Calculated properties

Within r²SCAN with half a core hole, an O atom (neighbours Zn at 1.89 Å (which has 4 O), Zn at 1.94 Å (4 O), Zn at 1.95 Å (4 O)) in amorphous phase of In-Ga-Zn-O with 1:1:4 cation stoichiometry (pristine, quenched model 6, 1 eV broadening, energies calibrated against the measured ZnO peak) (remark: not checked against measurements; a learned potential made the glass) is found to have a peak cross-section of the O K-edge absorption (1st of 4 peaks) of 1.04 Mb, a peak cross-section of the O K-edge absorption (2nd of 4 peaks) of 0.99 Mb, a peak cross-section of the O K-edge absorption (3rd of 4 peaks) of 0.60 Mb and a peak cross-section of the O K-edge absorption (4th of 4 peaks) of 0.53 Mb.
Within r²SCAN with a full core hole, an O atom (neighbours Ga at 1.93 Å (which has 4 O), In at 2.08 Å (5 O), In at 2.23 Å (6 O); 1.95 Å from the defect) at an O vacancy (charge +2; the missing O was bonded to 3 In and 1 Zn; nearest metals In at 2.1 Å, In at 2.4 Å, In at 2.7 Å, Zn at 2.8 Å and Zn at 3.4 Å) in amorphous phase of In-Ga-Zn-O with 2:1:3 cation stoichiometry (broadened by 1 eV, energy scale aligned to the experimental peak of ZnO) (remark: not checked against measurements; a learned potential made the glass; includes a lasting rearrangement of the glass) is found to have a peak cross-section of the O K-edge absorption (1st of 4 peaks) of 1.09 Mb, a peak cross-section of the O K-edge absorption (2nd of 4 peaks) of 0.79 Mb, a peak cross-section of the O K-edge absorption (3rd of 4 peaks) of 0.46 Mb and a peak cross-section of the O K-edge absorption (4th of 4 peaks) of 0.55 Mb.